* hexagonal perovskite BaNiO₃, (112̄0) in-plane biaxial strain of +2%: HSE06 ε_zz (z normal to the (112̄0) plane) -1.087 %
* SrIr2In9 (space group P6/mmm), -2.4% biaxial strain in the (11-20) plane: r²SCAN ε_zz (z normal to the (112̄0) plane) 2.212 %
* C1 Ge1 Hf1 Nb1 (space group P3̄m1), (112̄0) in-plane biaxial strain of -1.2%: r²SCAN ε_zz (z normal to the (112̄0) plane) 1.084 %
* B1 Ga1 P2 (space group P3m1), (112̄0) in-plane biaxial strain of -1.6%: r²SCAN ε_zz (z normal to the (112̄0) plane) 0.709 %
* Cl1 H1 O1 Sr1 (space group P6₃mc), (112̄0) in-plane biaxial strain of +1.5%: HSE06 ε_zz (z normal to the (112̄0) plane) -1.059 %
* Cu3 Sn1 (space group P6₃/mmc), (112̄0) in-plane biaxial strain of -1.2%: r²SCAN ε_zz (z normal to the (112̄0) plane) 1.518 %
* Ge2 Si7 Sn3 (space group P3m1), (112̄0) in-plane biaxial strain of -1%: r²SCAN ε_zz (z normal to the (112̄0) plane) 0.516 %
* hexagonal La₂O₃, (112̄0) in-plane biaxial strain of -2%: PBEsol ε_zz (z normal to the (112̄0) plane) 2.080 %
* rhombohedral BiFeO3 (space group R3c), -1% biaxial strain in the (11-20) plane: HSE06 ε_zz (z normal to the (112̄0) plane) 0.679 %
* Ni4Cu5Sn3 (space group P3m1), -0.5% biaxial strain in the (11-20) plane: r²SCAN ε_zz (z normal to the (112̄0) plane) 0.491 %
* 1T-TiTe₂ (space group P3̄m1), (112̄0) in-plane biaxial strain of -2%: r2SCAN+D3(BJ) ε_zz (z normal to the (112̄0) plane) 0.920 %
* Ge2 N1 Zr6 (space group P3̄1m), (112̄0) in-plane biaxial strain of +1%: r²SCAN ε_zz (z normal to the (112̄0) plane) -0.985 %
* Fe2 O9 Ru1 Sr3 (space group P3̄m1), (112̄0) in-plane biaxial strain of +0.5%: r²SCAN ε_zz (z normal to the (112̄0) plane) -0.274 %
* As1 C2 Sb1 Sc4 (space group P6̄m2), (112̄0) in-plane biaxial strain of +0.5%: r²SCAN ε_zz (z normal to the (112̄0) plane) -0.537 %
* O2 Pr2 S1 (space group P3̄m1), (112̄0) in-plane biaxial strain of +0.5%: PBEsol ε_zz (z normal to the (112̄0) plane) -0.323 %
* Co1 Fe1 Si1 (space group P3m1), (112̄0) in-plane biaxial strain of +1%: PBEsol ε_zz (z normal to the (112̄0) plane) -0.764 %